First-principles data

r²SCAN+rVV10 gives cubic Cu(110)/orthorhombic Rh2S3(010) (remark: this method failed a lab check: work of separation) a work of separation of 2.38 J/m². r²SCAN+rVV10 with HSE06 band edges gives orthorhombic SrV2O6(100) with a cubic ZrO2(111) overlayer a valence offset (film less substrate) of 2.80 eV and a conduction offset (film less substrate) of 3.59 eV. r²SCAN+rVV10 gives tetragonal La2BiO2(101)/tetragonal SeO2(100) (remark: this method failed a lab check: work of separation) a work of separation of 1.30 J/m². r²SCAN+rVV10 predicts that rhombohedral Sr3P2O8(01-12)/cubic GeTe(110) has a work of separation of 0.385 J/m², a shortest distance across of 2.01 Å and an interface dipole of -1.50 eV. r²SCAN+rVV10 gives tetragonal MnPt(110)/monoclinic LaNbO4(010) a shortest distance across of 2.01 Å and an interface dipole of 0.992 eV. r²SCAN+rVV10 with HSE06 band edges gives orthorhombic ZnSiN2(120) with an orthorhombic SrCaSi(101) overlayer a valence offset (film less substrate) of 2.42 eV and a conduction offset (film less substrate) of -1.62 eV. r²SCAN with HSE06 band edges gives PdIn on Cd2SeTe(001) (remark: this method failed a lab check: a barrier's change between two contacts on one III–V crystal; this method failed a lab check: a barrier's change between two nitrides or other such compounds on Si or Ge) an electron barrier of 0.0138 eV and a hole barrier of 1.08 eV. r²SCAN+rVV10 predicts that rhombohedral Sb(0001)/hexagonal Ti3AlC2(0001) has a work of separation of 2.17 J/m², a shortest distance across of 2.65 Å and a contact potential of -0.782 eV. r²SCAN+rVV10 gives Fm-3m Au(111) on Pc Ag2ZnSiS4(010) a shortest distance across of 2.52 Å and an interface dipole of -0.0176 eV. r²SCAN+rVV10 with HSE06 band edges gives tetragonal PbTiO3(100) with a cubic KCl(100) overlayer a valence offset (film less substrate) of -1.53 eV and a conduction offset (film less substrate) of 2.21 eV. r²SCAN+rVV10 predicts that P63/mmc Os(0001) on C2/c SrSiO3(10-1) (remark: this method failed a lab check: work of separation) has a work of separation of 0.942 J/m². r²SCAN+rVV10 gives Fm-3m Ag(100) on Fm-3m NaF(100) a shortest distance across of 2.85 Å and an interface dipole of 1.07 eV. r²SCAN+rVV10 with HSE06 band edges predicts that I4/mmm Pt2Si(100) on I-42m Zr3GeO8(103) (remark: this method failed a lab check: a barrier's change between two metals on one substrate) has an electron barrier of 2.44 eV and a hole barrier of 3.28 eV. r²SCAN+rVV10 predicts that hexagonal Mg(10-11)/cubic TiPtGe(110) (remark: this method failed a lab check: work of separation) has a work of separation of 2.38 J/m². r²SCAN+rVV10 with HSE06 band edges gives cubic Xe(100) with a hexagonal CdSe(10-10) overlayer, lattice match 3 a valence offset (film less substrate) of 1.92 eV and a conduction offset (film less substrate) of -3.59 eV. r²SCAN+rVV10 gives hexagonal Be(10-10)/orthorhombic BiInO3(100), lattice match 4 (remark: this method failed a lab check: work of separation) a work of separation of 2.15 J/m². r2SCAN gives MgTi4N5 in I4/m, #87 a net moment of 0.00 μB per atom. r2SCAN gives a Hf contact to GaSb(110) an interface energy of 0.132 J/m². r²SCAN+rVV10 gives Fm-3m Au(111) on I4/mmm Ba4As2O(001) a shortest distance across of 2.49 Å and an interface dipole of 2.30 eV. r²SCAN+rVV10 with HSE06 band edges gives rhombohedral Sb2Te3(0001) with a trigonal Si3N4(10-10) overlayer a valence offset (film less substrate) of -1.91 eV and a conduction offset (film less substrate) of 4.02 eV. r²SCAN+rVV10 gives Pmn21 Ag3PS4(100) on R-3m RbYS2(0001), fit 2 a work of separation of 0.245 J/m², a shortest distance across of 3.23 Å and an interface dipole of 2.05 eV. r2SCAN predicts that an Er3Si5 contact to CdTe(001) has an interface energy of 0.0183 J/m². HSE06+SOC gives In0.1875Ga0.8125As/GaAs0.375P0.625 on GaAs(001) an electron barrier from the first layer into the second of 0.402 eV, a hole barrier from the first layer into the second of 0.245 eV, a computed first layer's gap of 1.03 eV and a computed second layer's gap of 1.68 eV. HSE06+SOC gives Ge/Si0.40625Ge0.59375 on Si0.3125Ge0.6875(001) an electron barrier from the first layer into the second of -0.187 eV, a hole barrier from the first layer into the second of 0.384 eV, a computed first layer's gap of 0.699 eV and a computed second layer's gap of 0.897 eV.